First-principles data

- C<sub>4</sub>H<sub>20</sub>B<sub>4</sub>Cl<sub>2</sub>N<sub>2</sub>O<sub>6</sub> (No. 2), at 3 GPa: rev-vdW-DF2 calculated bandgap 3.8 eV
- Ti2W3O12 (Pbcn): r2SCAN+D3(BJ)-ATM calculated bandgap 0.0 eV
- hexagonal close-packed aluminum, +1.6% axial strain in the [0001] direction: r²SCAN calculated bandgap 0.0 eV [experiment: unstrained Al (Fm-3m): band gap = 0 eV (a metal, no gap)]
- WMo2S4Te2 (P3m1): HSE06+D3(BJ) calculated bandgap 0.0 eV